DFT results

| Compound | Space group | System | Theory | Remark | Result |
|---|---|---|---|---|---|
| 4H-SiC | P63mc | Ge on Si's site next to S on C's site | r2SCAN | - | complex binding energy for Ge_Si⁰ + S_C²⁺ ⇌ (Ge_Si–S_C)²⁺ (energy cost of separating the pair) -0.06 eV; complex binding energy for Ge_Si⁰ + S_C⁺ ⇌ (Ge_Si–S_C)⁺ (energy cost of separating the pair) -0.07 eV; complex binding energy for Ge_Si⁰ + S_C⁰ ⇌ (Ge_Si–S_C)⁰ (energy cost of separating the pair) -0.07 eV |
| Si | - | pair made of substitutional In and interstitial Fe | r2SCAN | - | complex binding energy for In_Si⁻ + Feᵢ⁺ ⇌ (In_Si–Feᵢ)⁰ (energy cost of separating the pair) 0.67 eV |
| 2H-MoS2 | P63/mmc | F on S's site next to Se on S's site | HSE06 | F_S–Se_S(-1) has its parts in two layers | complex binding energy for F_S⁻ + Se_S⁰ ⇌ (F_S–Se_S)⁻ (energy cost of separating the pair) 0.04 eV |
| monoclinic HfO2 | P21/c | Mg on Hf's site next to N on O's site | PBE0 | Mg_Hf–N_O(+3) has rearranged away from the named sites; the host may rearrange around N_O(+3) | complex binding energy for Mg_Hf⁰ + N_O³⁺ ⇌ (Mg_Hf–N_O)³⁺ (energy cost of separating the pair) 3.32 eV |
| monoclinic ZnGaInO₄ | P2/m | pair made of Al replacing Zn and an In-site vacancy, ordered alloy | PBE0 | Al_Zn–v_In(+1) can rearrange into a lower defect; the host may rearrange around Al_Zn–v_In(+1); Al_Zn–v_In can rearrange into a lower defect; the host may rearrange around v_In(0) | complex binding energy for Al_Zn⁺ + V_In⁰ ⇌ (Al_Zn–V_In)⁺ (energy cost of separating the pair) 0.22 eV |
| theta-Al₂O₃ | C2/m | pair made of Ga replacing Al and N replacing O | HSE06 | - | complex binding energy for Ga_Al⁰ + N_O³⁺ ⇌ (Ga_Al–N_O)³⁺ (energy cost of separating the pair) -0.63 eV; complex binding energy for Ga_Al⁰ + N_O⁺ ⇌ (Ga_Al–N_O)⁺ (energy cost of separating the pair) 0.29 eV; complex binding energy for Ga_Al⁰ + N_O⁰ ⇌ (Ga_Al–N_O)⁰ (energy cost of separating the pair) 0.26 eV; complex binding energy for Ga_Al⁰ + N_O⁻ ⇌ (Ga_Al–N_O)⁻ (energy cost of separating the pair) 0.31 eV |
| monoclinic Ga₂O₃ | - | pair made of Ca replacing Ga and Sn replacing Ga | PBE0 | - | complex binding energy for Ca_Ga⁰ + Sn_Ga⁺ ⇌ (Ca_Ga–Sn_Ga)⁺ (energy cost of separating the pair) 0.16 eV; complex binding energy for Ca_Ga⁻ + Sn_Ga⁺ ⇌ (Ca_Ga–Sn_Ga)⁰ (energy cost of separating the pair) 0.46 eV |
| zircon-type HfSiO₄ | - | pair made of an O-site vacancy and an O-site vacancy | PBE0 | - | complex binding energy for V_O²⁻ + V_O²⁻ ⇌ (V_O–V_O)⁴⁻ (energy cost of separating the pair) -0.13 eV |
| hexagonal La2O3 | P-3m1 | Sr on La's site next to Sr on La's site | HSE06 | the host may rearrange around Sr_La–Sr_La(0) | complex binding energy for neutral defects (energy cost of separating the pair) 1.37 eV |
| bixbyite In₂O₃ | Ia3̄ | pair made of C replacing O and F replacing O | HSE06 | the host may rearrange around C_O–F_O(+5); C_O–F_O(+5) may not be converged; the host may rearrange around C_O(+4) | complex binding energy for C_O⁴⁺ + F_O⁺ ⇌ (C_O–F_O)⁵⁺ (energy cost of separating the pair) -1.15 eV |
| monoclinic ZrO2 | P21/c | N on O's site next to N on O's site | HSE06 | - | complex binding energy for E_F = E_v + E_g/2 (energy cost of separating the pair) -0.04 eV; complex binding energy for n-type limit, E_F = E_c (energy cost of separating the pair) -0.21 eV; complex binding energy for neutral defects (energy cost of separating the pair) 1.82 eV |
| C | Fd-3m | Ge on C's site next to Sn on C's site | HSE06 | Ge_C–Sn_C(0) may not be converged | complex binding energy for Ge_C⁰ + Sn_C⁰ ⇌ (Ge_C–Sn_C)⁰ (energy cost of separating the pair) -3.52 eV |
| rhombohedral AlLaO₃ | R3̄c | pair made of Mg replacing Al and an Al-site vacancy | HSE06 | the host may rearrange around Mg_Al–v_Al(+2); the host may rearrange around v_Al(+2); a lower state of v_Al(+2) may be missing | complex binding energy for Mg_Al⁰ + V_Al²⁺ ⇌ (Mg_Al–V_Al)²⁺ (energy cost of separating the pair) 0.92 eV |
| AlN | - | pair made of C replacing N and Li replacing Al | r2SCAN | C_N–Li_Al can rearrange into a lower defect | complex binding energy for C_N⁰ + Li_Al⁻ ⇌ (C_N–Li_Al)⁻ (energy cost of separating the pair) 1.05 eV; complex binding energy for C_N⁻ + Li_Al⁻ ⇌ (C_N–Li_Al)²⁻ (energy cost of separating the pair) 0.54 eV; complex binding energy for C_N⁻ + Li_Al²⁻ ⇌ (C_N–Li_Al)³⁻ (energy cost of separating the pair) -1.63 eV |
| monoclinic ZrHfO₄ | Pc | pair made of La replacing Zr and Ti replacing Hf, ordered alloy | HSE06 | the host may rearrange around La_Zr–Ti_Hf(+1); the host may rearrange around La_Zr(+2); the host may rearrange around Ti_Hf(+2) | complex binding energy for Fermi level at the host's own trapped hole's level (energy cost of separating the pair) 0.06 eV |
| diamond-cubic Ge | Fd-3m | S on Ge's site next to interstitial H | HSE06 | - | complex binding energy for p-type limit, E_F = E_v (energy cost of separating the pair) 1.05 eV; complex binding energy for E_F = E_v + E_g/2 (energy cost of separating the pair) 1.71 eV; complex binding energy for n-type limit, E_F = E_c (energy cost of separating the pair) 1.19 eV; complex binding energy for neutral defects (energy cost of separating the pair) 1.71 eV |
| quartz (SiO₂) | P3₂21 | pair made of Al replacing Si and S replacing O | r2SCAN | Al_Si–S_O(+3) may not be converged; S_O(+2) may not be converged; the host may rearrange around S_O(+2) | complex binding energy for Al_Si⁺ + S_O²⁺ ⇌ (Al_Si–S_O)³⁺ (energy cost of separating the pair) 2.90 eV |
| MgO | - | pair made of F replacing O and an O-site vacancy | HSE06 | - | complex binding energy for p-type limit, E_F = E_v (energy cost of separating the pair) -0.84 eV; complex binding energy for E_F = E_v + E_g/2 (energy cost of separating the pair) -0.44 eV; complex binding energy for n-type limit, E_F = E_c (energy cost of separating the pair) 0.04 eV; complex binding energy for neutral defects (energy cost of separating the pair) 0.04 eV |
| c-BN | - | pair made of C replacing N and a B-site vacancy | HSE06 | C_N–v_B(+1) can rearrange into a lower defect; C_N–v_B can rearrange into a lower defect | complex binding energy for C_N⁺ + V_B⁰ ⇌ (C_N–V_B)⁺ (energy cost of separating the pair) 1.97 eV |